Computed values

We ran ωB97M-V/SMD//B3LYP-D4 on the third transition state in the aqueous cleavage of the Hf-O bond of Hf(OH)3-OZr(OH)3 (a cluster model of doped or mixed HfO2) by H3PO4 (3 further explicit waters, etchant at 1 mol/L, a path on which the metal first binds the new group; at this point: Hf-O breaks) and found that its Hf-O Wiberg bond order (bond to the leaving group) is 0.13, its intrinsic atomic orbital charge on the central Hf is 1.76 e and its intrinsic atomic orbital charge on the leaving O is -0.68 e.
We ran ωB97M-V/SMD//B3LYP-D4 on the first intermediate in the aqueous cleavage of the Hf-O bond of Hf(OH)3-OHf(OH)3 (a cluster model of HfO2) by HF (1 further explicit water, etchant at 1 mol/L, a path on which the metal first binds the new group; at this point: with the bond whole and a new group other than water on the metal) and found that its Hf-O Wiberg bond order (bond to the leaving group) is 0.74, its intrinsic atomic orbital charge on the central Hf is 1.73 e, its intrinsic atomic orbital charge on the leaving O is -0.88 e and its Hf-F Wiberg bond order (new bond) is 0.60.